DFT results

Calculations on one impact of a neutral 25 eV He atom on bare (100) face of W (projectile launched perpendicular to the surface, aimed to miss top-layer tungsten by 0.77 Å and tungsten 1.5 Å deep by 1.23 Å, 0 K substrate, depths taken from the highest host atom, negative above it) with r2SCAN molecular dynamics (remark: one trajectory, not a mean) yield a distance from the projectile to its nearest atom (at 12.6 fs) of 1.82 Å, a distance from the projectile to its nearest atom (at 14.6 fs) of 1.79 Å, a distance from the projectile to its nearest atom (at 18.5 fs) of 1.01 Å, a distance from the projectile to its nearest atom (at 20.1 fs) of 1.25 Å, a distance from the projectile to its nearest atom (at 27.5 fs) of 1.35 Å and a distance from the projectile to its nearest atom (at 31.7 fs) of 2.41 Å.

Calculations on one impact of a neutral 6.8 eV Xe atom on bare Pt(111) (incident at 30° from the normal, on a line that passes 0.92 Å from Pt at the top and 1.86 Å from Pt at the top, slab at 0 K, depths below the host's highest atom, negative above it) with r2SCAN molecular dynamics (remark: one trajectory, not a mean) yield a distance from the projectile to its nearest atom (at 119.8 fs) of 2.19 Å, a distance from the projectile to its nearest atom (at 161.8 fs) of 2.83 Å, a distance from the projectile to its nearest atom (at 197.8 fs) of 3.21 Å, a distance from the projectile to its nearest atom (at 233.8 fs) of 3.66 Å, a distance from the projectile to its nearest atom (at 269.8 fs) of 4.16 Å and a distance from the projectile to its nearest atom (at 305.8 fs) of 4.68 Å.